First-principles data

Task: estimate the DFT-HSE06 result for the Ti_Mo-V_Te defect pair in a free-standing 2H-MoTe2 monolayer (remark: such values missed their lab check).
Answer: (-/0) level relative to the valence band maximum 0.79 eV, (-/0) level's depth below the conduction band minimum 0.78 eV and (2-/-) level's depth below the conduction band minimum 0.18 eV

Task: estimate the HISS result for a complex of a silicon substitutional on gallium and a nitrogen substitutional on oxygen (Si_Ga–N_O) in InGaZnO4 in P2/m, monoclinic (with its cations ordered, on the O site with 2 Ga + 2 Zn neighbours at a mean 2.03 Å, net spin 1 μB at charge +3 and 0 μB at charge +2) (remark: the pair isn't bound at some charges; such values missed their lab check).
Answer: luminescence band width at 0 K for capture of an electron by the defect with charge +3 0.54 eV

Q: What does rev-vdW-DF2 give for solid Ca(C14H23)2(thf) (C14H23 has SMILES CC(C)c1cc(C(C)C)c(C(C)C)[cH-]1) (molecular crystal, space group C2/c, 2 formula units per primitive cell, hypothetical packing copied from the Sr analogue) (remark: this method missed its lab check on differences between like compounds)?
A: The zero-point energy change on sublimation is -4.7 kJ mol⁻¹.

Q: What does G0W0@ωB97X-D3(BJ)//ωB97X-D3(BJ) give for gaseous WHF4 (name: tetrafluorohydridotungsten) (remark: not checked against measurements)?
A: The vertical ionization energy from occupied level 7 (counted from the HOMO, degenerate levels as one) is 15.5 eV, the vertical ionization energy from occupied level 8 (counted from the HOMO, degenerate levels as one) is 15.9 eV, the vertical ionization energy from occupied level 9 (counted from the HOMO, degenerate levels as one) is 16.8 eV, the vertical ionization energy from occupied level 10 (counted from the HOMO, degenerate levels as one) is 17.2 eV, the vertical ionization energy from occupied level 11 (counted from the HOMO, degenerate levels as one) is 17.6 eV and the vertical ionization energy from occupied level 12 (counted from the HOMO, degenerate levels as one) is 17.9 eV.